Cd8SSe7 in P3m1, Zn substituting for Cd (site 7 of 8), 1 in 24 by r²SCAN -> computed widest gap near the Fermi level 1.119 eV, computed gap between filled and empty levels 1.119 eV
Ga5AlP3As3 in No. 156, V_{As}^{0} center (site 2 of 3), 36-atom cell by HSE -> computed widest gap near the Fermi level 0.301 eV, computed gap between filled and empty levels 0.000 eV
Lu2Ge2O7 in No. 12, V_{Ge}^{0} center, 33-atom cell by HISS (remark: doubtful) -> computed widest gap near the Fermi level 4.255 eV
CdAs2 in No. 98 by sX-LDA -> computed widest gap near the Fermi level 0.657 eV, computed gap between filled and empty levels 0.657 eV; vs observed: band gap = 1.0 eV (tetragonal)
YZn3N3 in No. 194 by HSE -> computed widest gap near the Fermi level 1.826 eV, computed gap between filled and empty levels 1.826 eV
InAl2BP4 in No. 160, O_{i}^{0} center, 32-atom cell by HSE -> computed widest gap near the Fermi level 0.699 eV, computed gap between filled and empty levels 0.699 eV
KCdBiCl6 in No. 149 by DFT-LDA -> computed widest gap near the Fermi level 3.782 eV, computed gap between filled and empty levels 3.782 eV
AgAlS2 in No. 156, Te_{S} center (4-fold site), 12.5% Te by HSE12 -> computed widest gap near the Fermi level 2.313 eV, computed gap between filled and empty levels 2.313 eV; vs observed: undoped AgAlS2 (chalcopyrite, I-42d): band gap = 3.13 eV